Computed values

C on N's site next to C on N's site in BN (space group F-43m) (charge -1, spin 1/2, about C2v symmetry, nucleus: B with 1 C at 1.56 Å and 3 N at 1.57 to 1.58 Å, 1.56 Å from the atom with the most spin, mean of 4 alike) was studied in r²SCAN on HSE06 geometries (remark: in a test radical the isotropic part was over 25% off the all-electron value), where its isotropic ¹¹B hyperfine coupling a equals -11.9 MHz and its axial ¹¹B hyperfine coupling b (A∥ = a + 2b) equals 0.98 MHz.